crystal	case	theory	remark	specific resistance added to the clean boundary's [fΩ m²]	specific resistance [fΩ m²]	mean electron reflection probability [%]	Landauer conductance per area [×10¹⁵ S/m²]
Mn substituting for Al at the Σ3 (111)[11̄0] symmetric tilt grain boundary in CsCl-type RuAl	solute coverage of 6.49 nm⁻²	PBEsol + Landauer transport	the same calculation in r2SCAN missed its lab check on pure metals' clean boundaries; the solute hardly binds there; the solute's site lies off the boundary plane; what a magnetic solute adds depends strongly on the functional; may not be converged	0.31	1.81	71.5	0.3946
P segregated to the Σ3 (111)[11̄0] symmetric tilt GB in body-centred cubic Mo	interstitially segregated, 5.82 solute atoms per square nanometre	r2SCAN + Landauer transport	this method missed its lab check on pure metals' clean boundaries; the solute changed the boundary's structure; may not be converged	0.404	1.19	59.0	0.4956
P at the (11-24)[1-100] symmetric tilt grain boundary in hcp Ru	interstitial, 1.55 solute atoms per nm²	PBEsol + Landauer transport	the same calculation in r2SCAN missed its lab check on pure metals' clean boundaries; may not be converged	-0.070	0.671	54.1	0.8055
S_Ni substitutional defect at the (011) twin boundary of MnP-type NiSi	solute coverage of 3.01 nm⁻²	PBEsol + Landauer transport	the same calculation in r2SCAN missed its lab check on pure metals' clean boundaries; the solute changed the boundary's structure; may not be converged	0.71	2.49	58.7	0.2355
fcc Cu Σ3(112)[11̄0] symmetric tilt GB with Al solute	on Cu sites, solute coverage 6.39 atoms/nm²	LAK + Landauer transport	the same calculation in r2SCAN missed its lab check on pure metals' clean boundaries; may not be converged	0.18	0.289	24.5	0.8496
fcc Rh Σ3(112)[11̄0] symmetric tilt GB with O solute	interstitially segregated, 5.65 solute atoms per square nanometre	PBEsol + Landauer transport	the same calculation in r2SCAN missed its lab check on pure metals' clean boundaries; the solute changed the boundary's structure; the functionals differ widely on the added resistance; may not be converged	0.048	0.434	49.9	1.151
Mn_Al substitution at the Σ5 (310)[001] STGB in Cu3Au-type Al₃Sc	solute coverage of 0.95 nm⁻²	LDA + Landauer transport	the same calculation in r2SCAN missed its lab check on pure metals' clean boundaries; what a magnetic solute adds depends strongly on the functional; may not be converged	0.080	1.85	51.7	0.2799
Sn_Al at the Σ5(310)[001] STGB in NiAl (CsCl structure)	solute coverage of 3.86 nm⁻²	LAK + Landauer transport	the same calculation in r2SCAN missed its lab check on pure metals' clean boundaries; may not be converged	0.147	0.742	42.5	0.5732
fluorite CoSi₂ Σ11 (113)[11̄0] symmetric tilt boundary with P replacing Co	solute coverage of 2.13 nm⁻²	PBEsol + Landauer transport	the same calculation in r2SCAN missed its lab check on pure metals' clean boundaries; may not be converged	0.14	2.01	62.0	0.3078
N-decorated Σ9 (221)[11̄0] symmetric tilt grain boundary in fcc Ir	interstitially segregated, 2.25 solute atoms per square nanometre	PBEsol + SOC + Landauer transport	the same calculation in r2SCAN missed its lab check on pure metals' clean boundaries; may not be converged	0.033	0.705	56.9	0.8069